Simulation summary

clean Ru(0001), reaction AlMe3 → AlMe2* + Me* (AlMe3 = trimethylaluminium) at a full inhibitor layer of aniline (bound by aniline → C6H6N* + ½ H2; 1.9 per nm²), supercell area 1.57 nm², p_gas = 10 Pa | transition-state theory on r2SCAN+rVV10 (remark: not checked against measurements; the product can fall back, so it assumes a further step that takes 1 s; with estimated vibrations) | log10 of the net rate per site in s⁻¹ at 150 °C, for this reaction in the absence of competing ones: 4.5 | log10 of the net rate per site in s⁻¹ at 250 °C, for this reaction in the absence of competing ones: 2.4 | log10 of the net rate per site in s⁻¹ at 350 °C, for this reaction in the absence of competing ones: -0.3
RhAl (space group Pm-3m), O trapped at a vacancy of Al, O next to 4 Al and 1 Rh, one Rh atom moved from its own site to a site of Al | r²SCAN (remark: not checked against measurements) | Eb of interstitial O to the vacancy (no ZPE, Eb > 0 for attraction): 0.18 eV | vacancy trapping energy of interstitial oxygen with zero-point correction (positive when trapping is favorable): 0.19 eV
gas-phase dissociative electron attachment e⁻ + PH2(NHMe) → PH(NHMe) + H⁻ | B2GP-PLYP-D3(BJ)//ωB97X-D3(BJ) (remark: not checked against measurements) | reaction threshold energy from thermochemistry at 0 K: 2.59 eV
a-InGaZnO (In:Ga:Zn = 1:1:4), In atom (bonded to 5 O; 2.65 Å from the defect) at interstitial H (charge +1; as a hydroxyl; nearest metals Zn at 2.3 Å, Zn at 2.4 Å, Zn at 2.5 Å, Zn at 2.6 Å and In at 2.7 Å) | r²SCAN (remark: not checked against measurements; a learned potential made the glass; without the cell's charged background, about 0.2 eV higher per unit of positive charge; with the core hole its sign may differ) | initial-state indium 1s core-electron binding energy minus its mean value in the film without defects: 0.08 eV | initial-state In 1s core-level binding energy shift relative to the same atom in the defect-free structure: 0.45 eV
the reaction SiCl2N(C(CH3)(NCH3))(CH3)* → SiClN(C(CH3)(NCH3))(CH3)* + Cl* on Ru/Si-terminated CsCl-type RuSi(110) | RPBE//rev-vdW-DF2 (remark: not checked against measurements) | reaction energy relative to isolated adsorbed species, without coadsorbate interactions: 0.24 eV
wurtzite Al0.75Sc0.25N with Ca on 2.08% of the cation sites and O on 2.08% of the anion sites, stress-free, one quasi-random Al35Sc12CaN47O cell | HSE06 (remark: the same calculation in r2SCAN+rVV10 missed its lab check) | k_t²: 17.2 %
bare Cu(111), reaction C6H6N* + H2 → aniline + H* at a full inhibitor layer of aniline (bound by aniline → C6H6N* + ½ H2; 5.4 per nm²), 1.48 nm² cell, gas at 10 Pa | transition-state theory on r2SCAN+rVV10 (remark: this method missed its lab check on layers' densities and losses) | Arrhenius activation energy of the gaseous product's desorption step, 250 °C: 0.84 eV | log10 of the pre-exponential factor for product desorption in s⁻¹ at 250 °C: 18.5 | decadic logarithm of the rate constant for release of the gaseous product from the surface in s⁻¹ at 250 °C: 10.4
Si(OEt)4 adsorbed on hydroxylated anatase TiO2(001), with 4.7 terminal OH per nm², coverage 0.78 per nm², intact | r2SCAN+rVV10 (remark: not checked against measurements; the real surface's reconstruction is left out) | adsorption energy E_ads (negative = exothermic): -1.80 eV
a-InGaZnO (In:Ga:Zn = 5:1:3), In atom (bonded to 6 O; to 5 O without the defect; 2.52 Å from the defect) at interstitial H (charge +1; as a hydroxyl; nearest metals Zn at 2.4 Å, In at 2.5 Å, In at 2.8 Å, In at 3.0 Å and In at 3.1 Å) | HSE06 on r2SCAN geometries (remark: such values missed their lab check, which had only other elements; a learned potential made the glass) | indium-115 quadrupolar coupling C_Q: -127 MHz
clean Rh(111), O atom (in H2O; bonded to 2 H, and to Rh of the surface) of reacted H2O2 (split into O (on Rh) and H2O (on Rh)), adsorbate coverage of 1.01 per nm² | r2SCAN ΔSCF on r2SCAN+rVV10 geometries (remark: not checked against measurements; other products may be lower) | ΔEB(O 1s) relative to H₂O₂(g) (O bound to H and O) after adding Φ of the adsorbate-free surface: -2.58 eV | initial-state part of the O 1s shift (relative to O bonded to H and O in gaseous H2O2, after adding the adsorbate-free surface's work function): 0.64 eV | final-state (screening) part of the O 1s shift (relative to O bonded to H and O in gaseous H2O2, after adding the adsorbate-free surface's work function): -3.22 eV
Si(OH)F₂-F + H₃O⁺(aq) (acid hydrolysis, Si–F cleavage), with 3 extra explicit water molecules and 1 M etchant, via an associative route | ωB97M-V/C-PCM//B3LYP-D4 (remark: this method missed its lab check; probably too high, as the hydronium must stay beside the bond) | relative Gibbs energy of the pre-reactive complex (25 °C, separated reactants as zero): 38.5 kJ mol⁻¹ | Gibbs free energy of the first transition state (Si-O bond formation) relative to the separated reactants at 25 °C: 62.2 kJ mol⁻¹ | G_rel of the 1st intermediate (adduct, T = 25 °C, referenced to separated reactants): 63.9 kJ mol⁻¹ | Gibbs energy ΔG of transition state 2 (transfer of hydrogen) relative to the infinitely separated reactants at 25 °C: 85.9 kJ mol⁻¹ | ΔG(IM2) relative to isolated reactants (adduct, T = 25 °C): 63.3 kJ mol⁻¹ | ΔG(TS3, Si–F cleavage + H transfer) vs. separated reactants at 25 °C: 95.2 kJ mol⁻¹
the gas-phase dissociative ionization e⁻ + Ru(EtCp)(CO)2 → Ru(CO)2 + EtCp⁺ + 2 e⁻ | PBE0-D3(BJ)//ωB97X-D3(BJ) (remark: not checked against measurements; a ground state's spin is unsure) | reaction threshold energy from thermochemistry at 0 K: 11.88 eV
adlayer of acac on Ni/Si-terminated NiSi(010) (axes b < a < c), 1.16 nm² cell, acac: acetylacetonate | rev-vdW-DF2 (remark: at best metastable in rev-vdW-DF2; a forced packing, past saturation) | φ (coverage 5.2 nm⁻²): 3.50 eV | mean atoms-in-molecules (Bader) net charge per adsorbate at 5.2 per square nanometre: -1.02 e
individual Ta atom on the (110) surface of W | transition-state theory on RPBE with r2SCAN+rVV10's prefactor (remark: the same calculation in r2SCAN+rVV10 missed its lab check on barriers) | surface-diffusion hop rate per path, lowest-barrier direction, 25 °C: 1.0 s⁻¹ | surface-diffusion hop rate per path, lowest-barrier direction, 100 °C: 280 s⁻¹ | surface-diffusion hop rate per path, lowest-barrier direction, 250 °C: 170000 s⁻¹ | surface-diffusion hop rate per path, lowest-barrier direction, 400 °C: 5.9e+06 s⁻¹
the reaction Ir(PF3)2* → Ir(PF3)* + PF3* on Si-terminated IrSi(011) (axes b < a < c) | harmonic transition-state theory on optB88-vdW//rev-vdW-DF2 (remark: the same calculation in rev-vdW-DF2 missed its lab check on barriers) | log10 of the forward rate constant in s⁻¹ at 200 °C: 0.0 | log10 of the forward rate constant in s⁻¹ at 300 °C: 2.2 | log10 of the forward rate constant in s⁻¹ at 400 °C: 3.7 | base-10 logarithm of the per-site reverse rate constant in s⁻¹ at 300 °C and unit coverages: 6.5
MgO (space group Fm-3m), Na on Mg's site next to a vacancy of Mg, in its lowest form at each charge | HSE06 (remark: the supercell may bias an open shell's anisotropy; not checked against measurements) | lowest principal elastic dipole moment at charge +1 and EF = Ev (positive sign: defect expands the lattice): 7.5 eV | middle eigenvalue of the elastic dipole tensor, charge state +1, EF at the valence band maximum (positive for lattice expansion): 9.3 eV | maximum eigenvalue of the elastic dipole tensor Pij for q = +1 and EF = E_VBM (positive = expansive): 9.3 eV